Calculated properties

Q: What does scalar-relativistic MP2 give for an isolated pair of neutral Zr and Tl atoms (lowest electronic state found, head-on collision, by centre-of-mass energy) (remark: not checked against measurements; lacks spin-orbit coupling, which matters here; less sure, as one determinant describes the pair poorly)?
A: The classical turning point at 1 eV is 2.229 Å and the classical turning point at 3 eV is 2.090 Å.

Task: estimate the scalar-relativistic MP2 result for an isolated pair of neutral Zr and Ag atoms (lowest electronic state found, head-on collision, by centre-of-mass energy) (remark: not checked against measurements).
Answer: classical turning point at 1000 eV 0.686 Å and classical turning point at 3000 eV 0.4844 Å

Q: What does scalar-relativistic r2SCAN give for a single gas-phase pair of neutral Te and Lu atoms (lowest electronic state found, head-on collision, vs. center-of-mass energy) (remark: not checked against measurements)?
A: The classical turning point at 1000 eV is 0.737 Å and the classical turning point at 3000 eV is 0.543 Å.

Task: estimate the scalar-relativistic r2SCAN result for a single gas-phase pair of neutral Tc and Lu atoms (lowest electronic state found, head-on collision, vs. center-of-mass energy) (remark: not checked against measurements; r2SCAN's free Tc atom has a configuration that isn't the lowest in CCSD(T)).
Answer: classical turning point at 1 eV 1.757 Å, classical turning point at 3 eV 1.686 Å, classical turning point at 10 eV 1.543 Å, classical turning point at 30 eV 1.363 Å and classical turning point at 100 eV 1.137 Å

Task: estimate the scalar-relativistic PBE0 result for a single gas-phase pair of neutral Ar and Hg atoms (lowest electronic state found, head-on collision, vs. center-of-mass energy) (remark: not checked against measurements).
Answer: classical turning point at 1 eV 2.489 Å, classical turning point at 3 eV 2.130 Å, classical turning point at 10 eV 1.752 Å, classical turning point at 30 eV 1.437 Å, classical turning point at 100 eV 1.119 Å and classical turning point at 300 eV 0.863 Å

Q: What does scalar-relativistic PBE0 give for an isolated pair of neutral Na and Tc atoms (lowest electronic state found, head-on collision, by centre-of-mass energy) (remark: not checked against measurements)?
A: The classical turning point at 1 eV is 2.035 Å, the classical turning point at 3 eV is 1.827 Å, the classical turning point at 10 eV is 1.518 Å, the classical turning point at 30 eV is 1.249 Å, the classical turning point at 100 eV is 0.954 Å and the classical turning point at 300 eV is 0.702 Å.

Task: estimate the scalar-relativistic r2SCAN result for a single gas-phase pair of neutral As and Te atoms (lowest electronic state found, head-on collision, vs. center-of-mass energy) (remark: not checked against measurements).
Answer: classical turning point at 1 eV 1.884 Å, classical turning point at 3 eV 1.813 Å, classical turning point at 10 eV 1.656 Å, classical turning point at 30 eV 1.440 Å, classical turning point at 100 eV 1.155 Å and classical turning point at 300 eV 0.909 Å

Task: estimate the scalar-relativistic CCSD(T) result for a single gas-phase pair of neutral H and Ti atoms (lowest electronic state found, head-on collision, vs. center-of-mass energy) (remark: not checked against measurements).
Answer: classical turning point at 1000 eV 0.1412 Å and classical turning point at 3000 eV 0.0678 Å

Q: What does scalar-relativistic CCSD(T) give for a single gas-phase pair of neutral Sc and Re atoms (lowest electronic state found, head-on collision, vs. center-of-mass energy) (remark: not checked against measurements; lacks spin-orbit coupling, which matters here; less sure, as one determinant describes the pair poorly)?
A: The classical turning point at 1 eV is 1.740 Å and the classical turning point at 3 eV is 1.642 Å.

Q: What does scalar-relativistic PBE0 give for a single gas-phase pair of neutral P and In atoms (lowest electronic state found, head-on collision, vs. center-of-mass energy) (remark: not checked against measurements)?
A: The classical turning point at 1 eV is 1.879 Å, the classical turning point at 3 eV is 1.761 Å, the classical turning point at 10 eV is 1.553 Å, the classical turning point at 30 eV is 1.307 Å, the classical turning point at 100 eV is 1.024 Å and the classical turning point at 300 eV is 0.795 Å.

Q: What does scalar-relativistic MP2 give for an isolated pair of neutral F and Cd atoms (lowest electronic state found, head-on collision, by centre-of-mass energy) (remark: not checked against measurements)?
A: The classical turning point at 1000 eV is 0.4769 Å and the classical turning point at 3000 eV is 0.3104 Å.

Task: estimate the scalar-relativistic ωB97M-V result for a single gas-phase pair of neutral Si and Au atoms (lowest electronic state found, head-on collision, vs. center-of-mass energy) (remark: not checked against measurements).
Answer: classical turning point at 1000 eV 0.578 Å and classical turning point at 3000 eV 0.4044 Å

Q: What does scalar-relativistic ωB97M-V give for a single gas-phase pair of neutral Pt and Bi atoms (lowest electronic state found, head-on collision, vs. center-of-mass energy) (remark: not checked against measurements; lacks spin-orbit coupling, which matters here)?
A: The classical turning point at 1 eV is 1.998 Å, the classical turning point at 3 eV is 1.923 Å, the classical turning point at 10 eV is 1.775 Å, the classical turning point at 30 eV is 1.578 Å and the classical turning point at 100 eV is 1.317 Å.

Task: estimate the scalar-relativistic LDA result for a single gas-phase pair of neutral Se and Ta atoms (lowest electronic state found, head-on collision, vs. center-of-mass energy) (remark: not checked against measurements).
Answer: classical turning point at 1000 eV 0.670 Å and classical turning point at 3000 eV 0.4959 Å

Q: What does scalar-relativistic r2SCAN give for a single gas-phase pair of neutral Be and Kr atoms (lowest electronic state found, head-on collision, vs. center-of-mass energy) (remark: not checked against measurements)?
A: The classical turning point at 1000 eV is 0.3338 Å and the classical turning point at 3000 eV is 0.1957 Å.

Q: What does scalar-relativistic ωB97M-V give for an isolated system of two neutral xenon atoms (lowest electronic state found, head-on collision, vs. center-of-mass energy) (remark: the same calculation in r2SCAN missed its lab check on noble gases' repulsion below 80 eV)?
A: The classical turning point at 1000 eV is 0.757 Å and the classical turning point at 3000 eV is 0.540 Å.

Task: estimate the scalar-relativistic MP2 result for a single gas-phase pair of neutral Ne and Co atoms (lowest electronic state found, head-on collision, vs. center-of-mass energy) (remark: not checked against measurements).
Answer: classical turning point at 10 eV 1.312 Å, classical turning point at 30 eV 1.075 Å, classical turning point at 100 eV 0.819 Å, classical turning point at 300 eV 0.594 Å, classical turning point at 1000 eV 0.4059 Å and classical turning point at 3000 eV 0.2613 Å

Q: What does scalar-relativistic Hartree-Fock give for a single gas-phase pair of neutral Ni and Zn atoms (lowest electronic state found, head-on collision, vs. center-of-mass energy) (remark: not checked against measurements)?
A: The classical turning point at 3 eV is 1.969 Å, the classical turning point at 10 eV is 1.549 Å, the classical turning point at 30 eV is 1.261 Å, the classical turning point at 100 eV is 0.988 Å, the classical turning point at 300 eV is 0.763 Å and the classical turning point at 1000 eV is 0.537 Å.

Q: What does scalar-relativistic Hartree-Fock give for an isolated pair of neutral Mn and Nb atoms (lowest electronic state found, head-on collision, by centre-of-mass energy) (remark: not checked against measurements)?
A: The classical turning point at 10 eV is 1.575 Å, the classical turning point at 30 eV is 1.269 Å, the classical turning point at 100 eV is 1.004 Å, the classical turning point at 300 eV is 0.798 Å, the classical turning point at 1000 eV is 0.591 Å and the classical turning point at 3000 eV is 0.4094 Å.

Q: What does scalar-relativistic Hartree-Fock give for a single gas-phase pair of neutral V and I atoms (lowest electronic state found, head-on collision, vs. center-of-mass energy) (remark: not checked against measurements)?
A: The classical turning point at 1000 eV is 0.617 Å and the classical turning point at 3000 eV is 0.4337 Å.

Task: estimate the scalar-relativistic r2SCAN result for a single gas-phase pair of neutral Cl and Ta atoms (lowest electronic state found, head-on collision, vs. center-of-mass energy) (remark: not checked against measurements).
Answer: classical turning point at 300 eV 0.821 Å, classical turning point at 1000 eV 0.586 Å and classical turning point at 3000 eV 0.4154 Å

Task: estimate the scalar-relativistic LDA result for a single gas-phase pair of neutral Ni and As atoms (lowest electronic state found, head-on collision, vs. center-of-mass energy) (remark: not checked against measurements).
Answer: classical turning point at 1000 eV 0.561 Å and classical turning point at 3000 eV 0.392 Å

Task: estimate the scalar-relativistic LDA result for a single gas-phase pair of neutral Mn and As atoms (lowest electronic state found, head-on collision, vs. center-of-mass energy) (remark: not checked against measurements).
Answer: classical turning point at 1000 eV 0.543 Å and classical turning point at 3000 eV 0.3835 Å

Q: What does scalar-relativistic Hartree-Fock give for a single gas-phase pair of neutral C and Pt atoms (lowest electronic state found, head-on collision, vs. center-of-mass energy) (remark: not checked against measurements)?
A: The classical turning point at 300 eV is 0.653 Å, the classical turning point at 1000 eV is 0.4485 Å and the classical turning point at 3000 eV is 0.2987 Å.